[r²SCAN] MnCoScGe2 (F222): DOS within ~0.4 eV of E_F = 0.579 states/eV per atom, spin polarization P close to the Fermi level = 10.46 %, Γ-point frequency of the computational cell's topmost phonon branch = 316.1 cm-1, largest atomic spin magnetic moment = 3.255 μ_B
[r²SCAN] L10 PdMn, -0.75% strain applied along the [110] axis: DOS within ~0.4 eV of E_F = 0.418 states/eV per atom, Γ-point frequency of the computational cell's topmost phonon branch = 208.6 cm-1, largest atomic spin magnetic moment = 4.273 μ_B, strain energy per atom = 0.439 meV/atom, uniaxial stress (tension positive) = -1.262 GPa; vs observed: unstrained PdMn (CuAuI type, P4/mmm): ordered moment 4.4 μB (for Mn, 298 K, neutron diffraction)
[r2SCAN+D3(BJ)] SnHf2S4TeSe (Cm): DOS within ~0.4 eV of E_F = 0.166 states/eV per atom, Γ-point frequency of the computational cell's topmost phonon branch = 318.6 cm-1, mixing enthalpy with respect to Cm Hf2SnS4Se2 and Cm Hf2SnS4Te2 = -5.229 meV/atom
[PBEsol] AlBiO2 (C2/m): DOS within ~0.4 eV of E_F = 0.143 states/eV per atom, Γ-point frequency of the computational cell's topmost phonon branch = 587.1 cm-1
[r2SCAN+rVV10] SnHf3Se8 (P-3m1): DOS within ~0.4 eV of E_F = 0.163 states/eV per atom
[r2SCAN+D3(BJ)-ATM] InAgTi3Zr3 (R3): DOS within ~0.4 eV of E_F = 1.011 states/eV per atom, mixing enthalpy with respect to Pm-3 Zr6AgIn and Pm-3 Ti6AgIn = 28.95 meV/atom
[r2SCAN+SOC] Pt2Ir2Sr4CN3 (Fmmm): DOS within ~0.4 eV of E_F = 0.282 states/eV per atom
[PBEsol] Sr2AgAuBi2 (Cm): DOS within ~0.4 eV of E_F = 0.098 states/eV per atom, mixing enthalpy with respect to P63mc SrAuBi and P63mc SrAgBi = 0.655 meV/atom
[rev-vdW-DF2] Sc2FeCuCo4C2 (I4/mmm): DOS within ~0.4 eV of E_F = 0.643 states/eV per atom
[HISS] PtCu (Pmma): DOS within ~0.4 eV of E_F = 0.362 states/eV per atom
[PBEsol] ScSbSe (P4/nmm): DOS within ~0.4 eV of E_F = 0.425 states/eV per atom
[revTPSS] diamond-structure Pb: DOS within ~0.4 eV of E_F = 0.293 states/eV per atom
[vdW-DF2] In5GaP2Bi4 (C2): DOS within ~0.4 eV of E_F = 0.213 states/eV per atom
[optPBE-vdW] LaCl (C2/m): DOS within ~0.4 eV of E_F = 1.126 states/eV per atom
[HSE06] oP10-CrB4: DOS within ~0.4 eV of E_F = 0.068 states/eV per atom
[PBEsol] Ga7NSb6 (I-4m2), lattice parameters set to Ga7NAs6 values: DOS within ~0.4 eV of E_F = 0.122 states/eV per atom